We ran LAK on r²SCAN geometries on an O atom (bonded to 2 In and 2 Zn; 2.56 Å from the defect) at interstitial H (charge -1; as H on metal; nearest metals Zn at 1.6 Å, Zn at 1.7 Å, Ga at 2.7 Å, Zn at 3.1 Å and In at 3.1 Å) in amorphous InGaZnO4 of low density (5.24 g/cm³) (remark: such values missed their lab check; a learned potential made the glass; usually not the lowest form at this charge; the sign means little, as η is near 1) and found that its ¹⁷O quadrupolar coupling constant C_Q is -2.05 MHz.
We ran DD-r²SCAN on a C self-interstitial adjacent to a H interstitial (C_i–H_i) in 4H-CSi (P6_3mc) (in its lowest form at each charge) (remark: not checked against measurements) and found that its charge-state +1 relaxation volume, Fermi level pinned to the valence band edge is 13.3 Å³, its relaxation volume at charge +1, Fermi level at the bottom of the conduction band is 13.8 Å³, its sensitivity of the defect formation energy to biaxial tensile strain in the (001) plane, charge state +1, electron chemical potential at the VBM is -385 meV/%, its strain derivative of the defect formation energy for uniaxial stress along [100] (tensile strain positive), charge state +1, E_F at the VBM, minimum over defect orientations is -186 meV/% and its max. dE_f/dε over orientations (uniaxial stress ∥ [100], tensile ε > 0, q = +1, E_F = E_VBM) is -88 meV/%.
We ran r2SCAN meta-GGA on rhombohedral CdMo6S8 (R-3) and found that its lattice parameter a (hexagonal setting) is 9.432 Å and its lattice parameter c (hexagonal setting) is 10.831 Å.
When polar orthorhombic (Pca21) HfO2 with N on 1.56% of the anion sites and F on 1.56% of the anion sites (stress-free, Hf32O62NF cell) is calculated with r²SCAN+rVV10, the effective coordination number of Hf is 6.8, the average bond length of Hf is 2.133 Å, the effective coordination number of O is 3.4, the average bond length of O is 2.131 Å, the effective coordination number of N is 3.9 and the average bond length of N is 2.103 Å.
When the band of the symmetric N-C stretch of CH3 bonded to N (mixed with the rock of CH3 bonded to N; one mode per cell) at the reacting site after the step O-Hf(C5H5)(NMe2)2* → O-HfH(C5H5)(NMe2)* + MeN=CH2 (earlier: HfCp(NMe2)3 binds at O-H and loses NMe2 as HNMe2) on OH-terminated α-cristobalite SiO2(101) with 4.9 single Si-OH groups per nm² (1.6 nm² cell) is calculated with DFT (PBEsol) (remark: not checked against measurements; the product may have lower forms; rough, from few k-points), the absolute IR intensity A per cell (E ∥ surface, both directions summed) is 99 km/mol.
We ran optB88-vdW on rev-vdW-DF2 geometries on an ordered monolayer of the phosphonic acid C6H7O3P (R-PO(OH)2 → RPO3H* + ½ H2, R = phenyl) on unfunctionalized TiN(100) (3.2 molecules per nm², 2 per cell) (remark: this kind of calculation missed its lab check; such changes were mostly too negative; noisy by about 0.05 eV) and found that its work function shift ΔΦ on coating is -0.23 eV.
We ran transition-state theory on HSE06-D3(BJ)//r²SCAN+rVV10 on the reaction HfCl4 → HfCl3* + Cl* at a full inhibitor layer of butylphosphonic acid (bound by BuPO3H2 + OH* → PC4H10O3* + H2O; 3.3 per nm²) on amorphous HfO2 with 6.7 OH per nm² (1.19 nm² cell, gas at 10 Pa) (remark: not checked against measurements; a lower path may exist; from a constrained structure, not a true saddle; one patch of a glass that a learned potential made; the product can fall back, so it assumes a further step that takes 1 s; the top may be a constrained point on the way into the layer; with estimated vibrations) and found that its log10(net TOF / s⁻¹) at 150 °C, without competing reactions is 0.4, its log10(net TOF / s⁻¹) at 250 °C, without competing reactions is -0.5 and its log10(net TOF / s⁻¹) at 350 °C, without competing reactions is -2.5.
We ran HSE06 (partly with r²SCAN force constants) + T-matrix and Boltzmann transport on a H interstitial (H_i) in Ge (charge +1, no free-carrier scattering) (remark: the same calculation in r2SCAN missed its lab check on dopants that give free carriers; rough, as an atom is too loosely held to be harmonic) and found that its defect concentration giving Δκ_L/κ_L,0 = −10% at 300 K is 5.7e+19 cm^-3.
We ran r²SCAN+rVV10//rev-vdW-DF2 on loss of one H atom from adsorbed CH3CH2CH2CH to the surface, forming CH3CH2CH2C* and H*, on Al-terminated Al3Ti(110) (remark: the same calculation in rev-vdW-DF2 missed its lab check) and found that its E_TS − E_IS, with the adsorbed reactant as initial state is 0.55 eV.
We ran r²SCAN+rVV10 on a slab model of the orthorhombic Pca21 Hf0.5Zr0.5O2 (001) surface (free-standing, 12 cation layers) (polar axis c, Hf and Zr in alternate planes, with 2 H2O taken up on each face and 1 × (H⁺ taken off on the positive face and H⁺ added on the negative face) per 26 Å² cell) (remark: not checked against measurements) and found that its bulk-referenced out-of-plane strain between cation planes 7 and 8 (labeled from the face with positive bound polarization charge) is -0.1 %, its bulk-referenced out-of-plane strain between cation planes 8 and 9 (labeled from the face with positive bound polarization charge) is -0.1 %, its bulk-referenced out-of-plane strain between cation planes 9 and 10 (labeled from the face with positive bound polarization charge) is -0.1 %, its bulk-referenced out-of-plane strain between cation planes 10 and 11 (labeled from the face with positive bound polarization charge) is 0.2 % and its bulk-referenced out-of-plane strain between cation planes 11 and 12 (labeled from the face with positive bound polarization charge) is -0.5 %.
We ran CCSD(T)//ωB97X-D3(BJ) on the gas-phase dissociation HfMe(NMe2) → HfMe + NMe2 (remark: not checked against measurements; the spin-orbit correction may lower a closed shell slightly too much) and found that its 0 K bond dissociation energy is 4.10 eV.
When the reaction BuSH → SBu* + H* (by S-H scission, on the surface's metal atoms; BuSH = butanethiol) on (2×2) oxygen-covered Ru(0001) surface (¼ ML in threefold hcp sites) (1.01 nm² cell) is calculated with r²SCAN+rVV10, the d_TS(S–H) of the bond cleaved in the reaction is 1.69 Å, the lower bound on the magnitude of the imaginary vibrational frequency at the transition state is 748 cm^-1 and the ZPE correction to the transition-state energy, relative to the separated reactants is -0.13 eV.
We ran r²SCAN ΔSCF on HSE06 geometries on a Hf atom (bonded to 7 O at 2.05 to 2.44 Å; 2.5 Å into the amorphous HfO2 from the interface) in a stack of Ge(001) with an overlayer of HfO2 (remark: atoms' shifts narrowly missed their lab check; one small model of the interface; the frozen core made Hf's shifts 21% too large in test molecules) and found that its hafnium 4f binding energy minus its average over the interior of the amorphous HfO2 layer is 0.36 eV.
When Si–N bond cleavage in Si(NH2)2(OH)-NHSiH3 (silicon nitride cluster model) via acid hydrolysis with aqueous H3O⁺ (no further explicit waters, etchant at 1 mol/L, associative path) is calculated with r²SCAN-D4/SMD//B3LYP-D4 (remark: this method missed its lab check; with so few waters the separated reactants lie too high, so the etchant seems too reactive), the ΔG_RC relative to isolated reactants (T = 25 °C) is -91.2 kJ/mol, the free energy of TS1 (Si–O formation with H transfer) relative to the isolated reactants at 25 °C is -27.7 kJ/mol, the relative free energy ΔG of the adduct IM1 at 25 °C (separated reactants taken as zero) is -142.5 kJ/mol, the G_rel of the 2nd TS (H transfer, 25 °C, reference: reactants at infinite separation) is -29.9 kJ/mol, the free energy of intermediate 2 (an adduct) with respect to the isolated reactants at 25 °C is -118.8 kJ/mol and the Gibbs energy ΔG of the Si–N bond-breaking transition state TS3 at 25 °C referenced to infinitely separated reactants is -99.2 kJ/mol.
We ran r²SCAN + Boltzmann transport on Si-terminated MnP-type NiSi(100) with a flat, clean surface (cut with its top layer 0.87 Å above the next (Ni) layer, primitive surface cell) (remark: this method missed its lab check on pure metals) and found that its complement of the specularity parameter, 1 - p (0 for specular scattering) is 0.343, its dρ/d(1/t) per surface in the thick-film limit, averaged over transport directions is 8.17 μΩ cm nm, its resistivity increase due to surface scattering times film thickness, per surface, for thick films carrying current along [010] is 10.08 μΩ cm nm, its resistivity increase due to surface scattering times film thickness, per surface, for thick films carrying current along [001] is 6.27 μΩ cm nm, its 1 - p, unrelaxed (0 for a specular surface) is 0.348 and its excess resistivity × film thickness per surface, thick-film limit, assuming completely diffuse surface scattering is 23.83 μΩ cm nm.
We ran transition-state theory on rev-vdW-DF2//r²SCAN+rVV10 on the reaction HfCp(NMe2)3 → C11H22HfN3* + H* (by C-H scission; HfCp(NMe2)3 = (cyclopentadienyl)tris(dimethylamido)hafnium) at a full inhibitor layer of 3-hexyne (bound by hexyne → C6H9* + ½ H2; 2.7 per nm²), less one molecule per cell, on Cu (111), bare (1.48 nm² cell, gas at 10 Pa) (remark: not checked against measurements; an unconfirmed saddle; assumes that the H is carried off; the inhibitors move aside, over an unknown barrier; with estimated vibrations) and found that its log10(net TOF / s⁻¹) at 150 °C, without competing reactions is -4.9, its log10(net TOF / s⁻¹) at 250 °C, without competing reactions is -4.5 and its log10(net TOF / s⁻¹) at 350 °C, without competing reactions is -4.1.
We ran r2SCAN meta-GGA on GaN constrained to the flat-layered hexagonal structure and containing 12.5% Ca on a cation basis plus compensating V_N on 4.17% of the N sublattice (stress-free, one quasi-random Ga42Ca6N46 cell) (remark: not checked against measurements) and found that its E − E_wz is 346.4 meV per formula unit.
We ran HSE06 on r²SCAN+rVV10 geometries on a free-standing (010) slab of monoclinic (P21/c) ZrO2 with 6 cation layers (bare) (remark: not checked against measurements) and found that its surface energy (mean of both faces) is 1.30 J/m², its energy with respect to the bulk monoclinic (P21/c) phase is 361.4 meV per cation and its magnitude of the vacuum-level step across the film is 0.00 eV.
When a Si dangling bond (backed by three Si, a centre of the Pb family) with P in place of the Si near the interface of Si(001) surface covered with Si4O5N2 (0.9 Å into the Si from interface 1) is calculated with HISS (remark: one site in one model; shallow levels aren't counted), the Fermi-level-independent charge state within the band gap of Si is 0.00 e.
When loss of hydrogen to the surface, cyclo[CH(SiH3)CHCHCHCH]* → cyclo[CH(SiH2)CHCHCHCH]* + H*, on Ni-terminated δ-Ni2Si(100) (axes b < a < c) is calculated with r²SCAN+rVV10//rev-vdW-DF2 (remark: the same calculation in rev-vdW-DF2 missed its lab check; it probably has a faster way to split), the E_TS − E_IS, with the adsorbed reactant as initial state is 0.01 eV and the apparent activation barrier, referenced to the gas-phase reactant is -3.47 eV.
When an O vacancy with added H near the interface of SiO2 on 4H-SiC(11-20) (0.6 Å into the amorphous SiO2 from interface 1) is calculated with HSE06 hybrid DFT (remark: one site in one model; the passivant doesn't stay bonded at the defect; this method missed its lab check), the isotropic part of the 29Si hyperfine tensor at the atom with the largest spin, charge state +2 is -178.3 MHz.
When GaMe3 adsorbed on Si(100)-(2×1), with one Cl on each dimer atom (coverage 0.85 per nm², intact) is calculated with HSE06-D3//r²SCAN+rVV10 (remark: not checked against measurements; at best metastable, as a reacted form is lower in r2SCAN+rVV10), the electronic adsorption energy ΔE_ads, exothermic negative is -0.41 eV.
When the gas-phase reaction Zn(SiH3)Cl → Zn(SiH3) + Cl is calculated with a collision-limit estimate on r²SCAN-D4//PBE0-D3(BJ) (remark: not checked against measurements), the upper-bound log10 k(p→∞) at 200 °C, with k in s⁻¹ is -32.5, the upper-bound log10 k(p→∞) at 300 °C, with k in s⁻¹ is -23.8 and the upper-bound log10 k(p→∞) at 400 °C, with k in s⁻¹ is -17.7.
When an H atom (neighbours Zn at 1.64 Å (which has 3 O), In at 1.98 Å (6 O), In at 2.44 Å (6 O); nearest O at 2.54 and 2.61 Å) at interstitial H (charge -1; as H on metal; nearest metals Zn at 1.6 Å, In at 2.0 Å, In at 2.4 Å, Zn at 2.8 Å and Ga at 3.7 Å) in amorphous phase of In-Ga-Zn-O with 2:1:1 cation stoichiometry is calculated with r2SCAN meta-GGA (remark: such values missed their lab check, which had only other elements; a learned potential made the glass; usually not the lowest form at this charge; includes a lasting rearrangement of the glass), the C_Q(²H) is 0.062 MHz and the η (EFG) is 0.40.